DFT results

4H-SiC, Mg substituting for Si neighboring the F interstitial, 4H polytype, charge 0, spin 1/2, on the quasi-cubic site of Si, about Cs symmetry
functional: DD-PBE0 on HSE06 geometries
total spin population on the C atoms: 0.90 electrons
total spin population on the F atoms: 0.02 electrons
total spin population on the Mg atoms: 0.04 electrons
total spin population on the Si atoms: 0.04 electrons